Simulation summary

transition-state theory on r²SCAN+rVV10 predicts that the reaction [C6H6N]* + Ru(C6H6)(chd) → [C6H6N]Ru(C6H6)* + chd (Ru(C6H6)(chd) = (benzene)(1,3-cyclohexadiene)ruthenium) at a full inhibitor layer of aniline (bound by aniline → C6H6N* + ½ H2; 4.5 per nm²), less one molecule per cell, on bare TiN(100) (1.78 nm² cell, gas at 10 Pa) (remark: not checked against measurements; an unconfirmed saddle; its electronic state is in doubt; with estimated vibrations) has an activation energy for reaction out of the adsorbed state from the Arrhenius equation at 250 °C of 2.37 eV, a log10 of the attempt frequency for reaction from the adsorbed state in s⁻¹ at 250 °C of 13.0, a log10 of the rate constant from the adsorbed state in s⁻¹ at 250 °C of -9.8 and a log10 of the reaction probability at 250 °C of -22.3.

transition-state theory on rev-vdW-DF2//r²SCAN+rVV10 predicts that the reaction MoO2Cl2 → MoO2Cl* + Cl* at a full inhibitor layer of 3-hexyne (bound by hexyne → C6H9* + ½ H2; 3.2 per nm²), less one molecule per cell, on bare Ru(0001) (1.57 nm² cell, gas at 10 Pa) (remark: not checked against measurements; from a constrained structure, not a true saddle; the top may be a constrained point on the way into the layer; with estimated vibrations) has an activation energy for reaction out of the adsorbed state from the Arrhenius equation at 400 °C of 0.22 eV, a log10 of the rate constant from the adsorbed state in s⁻¹ at 400 °C of 11.0, a log10 kr (reverse reaction, kr in s⁻¹) at 400 °C of -1.4 and a log10 of the reaction probability at 400 °C of -3.0.

transition-state theory on rev-vdW-DF2//r²SCAN+rVV10 predicts that the reaction [C4H9O3P]H* + RuO4 → [C4H9O3P]RuO3(OH)* at a full inhibitor layer of butylphosphonic acid (bound by BuPO3H2 → PC4H10O3* + ½ H2; 5.4 per nm²), less one molecule per cell, on bare Cu(111) (1.48 nm² cell, gas at 10 Pa) (remark: not checked against measurements; from a constrained structure, not a true saddle; its electronic state is in doubt; the adsorbed precursor is ionized, so this holds only at about one per cell; the rate leaves out the wait in a deeper state, so may be far too fast; the reference layer relaxed to a lower form; the top may be a constrained point on the way into the layer; with estimated vibrations) has an activation energy for reaction out of the adsorbed state from the Arrhenius equation at 250 °C of 0.90 eV and a log10 of the rate constant from the adsorbed state in s⁻¹ at 250 °C of 3.4.

transition-state theory on r²SCAN+rVV10 gives the reaction Mo(CO)6 → Mo(CO)5* + CO* at a full inhibitor layer of octylphosphonic acid (bound by OctPO3H2 → PC8H18O3* + ½ H2; 5.4 per nm²), less one molecule per cell, on pristine W(110) (1.48 nm² slab cell, gas phase at 10 Pa) (remark: not checked against measurements; from a constrained structure, not a true saddle; the inhibitors move aside, over an unknown barrier; the reference layer relaxed to a lower form; the top may be a constrained point on the way into the layer; with estimated vibrations) an activation energy for reaction out of the adsorbed state from the Arrhenius equation at 250 °C of 4.15 eV, a log10 of the attempt frequency for reaction from the adsorbed state in s⁻¹ at 250 °C of 12.1, a log10 of the rate constant from the adsorbed state in s⁻¹ at 250 °C of -27.9 and a log10 of the reaction probability at 250 °C of -40.2.

transition-state theory on r²SCAN+rVV10 predicts that the reaction O-H* + RuCp2 → O-Ru(C5H5)* + CpH (RuCp2 = bis(cyclopentadienyl)ruthenium) at a full inhibitor layer of trimethoxy(propyl)silane (bound by Si(nPr)(OMe)3 + H* → SiC5H13O2* + CH4O; 2.8 per nm²), less one molecule per cell, on amorphous SiO2 with 4.1 OH per nm² (1.45 nm² cell, gas at 10 Pa) (remark: not checked against measurements; one patch of a glass that a learned potential made; the slab has a lower form; with estimated vibrations) has an activation energy for reaction out of the adsorbed state from the Arrhenius equation at 250 °C of 2.42 eV, a log10 of the attempt frequency for reaction from the adsorbed state in s⁻¹ at 250 °C of 11.6, a log10 of the rate constant from the adsorbed state in s⁻¹ at 250 °C of -11.8, a log10 kr (reverse reaction, kr in s⁻¹) at 250 °C of 5.0, an Ea for desorption of the gaseous product (Arrhenius, 250 °C) of 0.92 eV and a log10 of the pre-exponential of the product desorption step in s⁻¹ at 250 °C of 18.0.

transition-state theory on optB88-vdW//r²SCAN+rVV10 gives the reaction GaCl3 → GaCl2* + Cl* at a full inhibitor layer of aniline (bound by aniline → C6H6N* + ½ H2; 2.6 per nm²) on pristine Mo(110) (1.54 nm² slab cell, gas phase at 10 Pa) (remark: not checked against measurements; from a constrained structure, not a true saddle; the inhibitors move aside, over an unknown barrier; with estimated vibrations) an activation energy for reaction out of the adsorbed state from the Arrhenius equation at 250 °C of 0.46 eV, a log10 of the rate constant from the adsorbed state in s⁻¹ at 250 °C of 8.6, a log10 kr (reverse reaction, kr in s⁻¹) at 250 °C of 10.6 and a log10 of the forward rate per site in s⁻¹ at 250 °C, ignoring the reverse reaction of 4.2.

transition-state theory on r²SCAN+rVV10 gives the reaction C6H13S* + H2O → HexSH + OH* at a full inhibitor layer of hexanethiol (bound by HexSH + OH* → C6H13S* + H2O; 4.2 per nm²) on amorphous HfO2 with 6.7 OH per nm² (1.19 nm² cell, gas at 10 Pa) (remark: this method missed its lab check on layers' densities and losses; one patch of a glass that a learned potential made) an activation energy for reaction out of the adsorbed state from the Arrhenius equation at 250 °C of 0.95 eV, a log10 of the attempt frequency for reaction from the adsorbed state in s⁻¹ at 250 °C of 13.0, a log10 of the rate constant from the adsorbed state in s⁻¹ at 250 °C of 3.9, a log10 kr (reverse reaction, kr in s⁻¹) at 250 °C of 12.9 and a log10 of the reaction probability at 250 °C of -6.0.

transition-state theory on r²SCAN+rVV10 predicts that the reaction O-H* + Ru(EtCp)2 → O-Ru(EtCp)* + EtCpH (Ru(EtCp)2 = bis(ethylcyclopentadienyl)ruthenium) on β-phase Si₃N₄(0001) covered by 6.0 OH and 6.0 NH per nm² (1.50 nm² slab cell, gas phase at 10 Pa) (remark: this method missed its lab check on sticking probabilities; the slab has a lower form) has an activation energy for reaction out of the adsorbed state from the Arrhenius equation at 250 °C of 1.72 eV, a log10 of the attempt frequency for reaction from the adsorbed state in s⁻¹ at 250 °C of 12.7, a log10 of the rate constant from the adsorbed state in s⁻¹ at 250 °C of -3.9, a log10 kr (reverse reaction, kr in s⁻¹) at 250 °C of 11.4 and a log10 of the reaction probability at 250 °C of -18.5.

transition-state theory on r²SCAN+rVV10 gives the reaction Ru(EtCp)2 → C14H17Ru* + H* (by C-H scission, and then H2O leaves to the gas; Ru(EtCp)2 = bis(ethylcyclopentadienyl)ruthenium) at a full inhibitor layer of acetylacetone (enol) (bound by Hacac + OH* → C5H7O2* + H2O; 2.8 per nm²), less one molecule per cell, on Cu2O(100) with 5.6 bridging OH per nm² (a model of copper's native oxide) (1.43 nm² cell, gas at 10 Pa) (remark: not checked against measurements; with estimated vibrations) an activation energy for reaction out of the adsorbed state from the Arrhenius equation at 250 °C of 1.44 eV, a log10 of the attempt frequency for reaction from the adsorbed state in s⁻¹ at 250 °C of 13.5, a log10 of the rate constant from the adsorbed state in s⁻¹ at 250 °C of -0.3, a log10 kr (reverse reaction, kr in s⁻¹) at 250 °C of 2.9 and a log10 of the reaction probability at 250 °C of -10.8.

transition-state theory on rev-vdW-DF2//r²SCAN+rVV10 gives the reaction O-H* + MoCl5 → O-MoCl4* + HCl at a full inhibitor layer of trimethoxy(propyl)silane (bound by Si(nPr)(OMe)3 + H* → SiC5H13O2* + CH4O; 2.0 per nm²), less one molecule per cell, on amorphous TiO₂ surface bearing 4.1 OH groups per nm² (1.46 nm² slab cell, gas phase at 10 Pa) (remark: not checked against measurements; one patch of a glass that a learned potential made; with estimated vibrations) an activation energy for reaction out of the adsorbed state from the Arrhenius equation at 400 °C of 1.12 eV, a log10 of the rate constant from the adsorbed state in s⁻¹ at 400 °C of 4.8, a log10 kr (reverse reaction, kr in s⁻¹) at 400 °C of 8.9 and a log10 of the reaction probability at 400 °C of -3.2.

transition-state theory on optB88-vdW//r²SCAN+rVV10 gives the reaction O-H* + MoO2Br2 → O-MoO2Br* + HBr at a full inhibitor layer of acetic acid (bound by AcOH + OH* → C2H3O2* + H2O; 5.4 per nm²) on amorphous Al2O3 with 7.2 OH per nm² (1.11 nm² cell, gas at 10 Pa) (remark: not checked against measurements; one patch of a glass that a learned potential made; the reference layer relaxed to a lower form; the slab has a lower form; with estimated vibrations) an activation energy for reaction out of the adsorbed state from the Arrhenius equation at 400 °C of 1.70 eV, a log10 of the rate constant from the adsorbed state in s⁻¹ at 400 °C of 0.5 and a log10 of the reaction probability at 400 °C of -10.5.